Simulation summary

Calculations on HfTa2C2 (103) (Immm, no. 71) with r²SCAN yield a r2SCAN-calculated fluorine adsorption energy ΔE_F of -2.032 eV. Calculations on Sc2Pt4Al3 (151) (Cmce, no. 64) with r²SCAN yield a r2SCAN-calculated fluorine adsorption energy ΔE_F of -2.225 eV. With r²SCAN, we obtain for HfZr2O (Pnna, no. 52) a r2SCAN-calculated fluorine adsorption energy ΔE_F of -3.251 eV. Calculations on MnCu3 (111) (Pm-3m, no. 221) with r²SCAN yield a r2SCAN-calculated fluorine adsorption energy ΔE_F of -0.721 eV. Calculations on the (001) surface of NbGeSb (P4/nmm) with r²SCAN yield a r2SCAN-calculated fluorine adsorption energy ΔE_F of -0.207 eV. Calculations on Hf2Ti3C4 (001) (C2/m, no. 12) (slab: large) with r²SCAN yield a r2SCAN-calculated fluorine adsorption energy ΔE_F of -3.376 eV. Calculations on the (10-12) surface of Zr2Co3Ga (P63/mmc) with r²SCAN yield a r2SCAN-calculated fluorine adsorption energy ΔE_F of -2.461 eV. Calculations on the (111) surface of MnFeB2 (Amm2) with r²SCAN yield a r2SCAN-calculated fluorine adsorption energy ΔE_F of -0.235 eV. Calculations on Ti8O (0001) (P-3m1, no. 164) (slab: large) with r²SCAN yield a r2SCAN-calculated fluorine adsorption energy ΔE_F of -2.64 eV. With r²SCAN, we obtain for HfZr2C2 (10-1) (C2/c, no. 15) a r2SCAN-calculated fluorine adsorption energy ΔE_F of -2.729 eV. Calculations on Ti5Co6Cu (001) (Immm, no. 71) with r²SCAN yield a r2SCAN-calculated fluorine adsorption energy ΔE_F of -2.318 eV. Calculations on the (111) surface of L12 HfAl3 (Pm-3m) with r²SCAN yield a r2SCAN-calculated fluorine adsorption energy ΔE_F of -1.253 eV. Calculations on Zr2CoCuGe2 (P3m1, no. 156) with r²SCAN (remark: −2.59 eV and −2.41 eV on other faces) yield a r2SCAN-calculated fluorine adsorption energy ΔE_F of -2.905 eV. Calculations on HfRhGe (101) (Pnma, no. 62) (slab: large) with r²SCAN yield a r2SCAN-calculated fluorine adsorption energy ΔE_F of -2.476 eV. With r²SCAN, we obtain for TaNbB (Cmcm, no. 63) a r2SCAN-calculated fluorine adsorption energy ΔE_F of -2.264 eV. Calculations on Hf2CuGe4 (010) (Cmcm, no. 63) (slab: large) with r²SCAN yield a r2SCAN-calculated fluorine adsorption energy ΔE_F of -1.157 eV. With r²SCAN, we obtain for Ti6Pb2O (0001) (P-3m1, no. 164) a r2SCAN-calculated fluorine adsorption energy ΔE_F of -2.96 eV. Calculations on ThRhAl (P-62m, no. 189) with r²SCAN (remark: −2.85 eV on another face) yield a r2SCAN-calculated fluorine adsorption energy ΔE_F of -2.512 eV. With r²SCAN, we obtain for Cu7Au3 (C2/m, no. 12) a r2SCAN-calculated fluorine adsorption energy ΔE_F of -0.429 eV. Calculations on Cu3Sn (10-10) (P6_3/mmc, no. 194) with r²SCAN yield a r2SCAN-calculated fluorine adsorption energy ΔE_F of -0.307 eV. With r²SCAN, we obtain for the (001) surface of HfZr4C4 (I4/m) a r2SCAN-calculated fluorine adsorption energy ΔE_F of -2.722 eV. With r²SCAN, we obtain for the (100) surface of Mg9Cu4 (I4/mmm) a r2SCAN-calculated fluorine adsorption energy ΔE_F of -2.302 eV.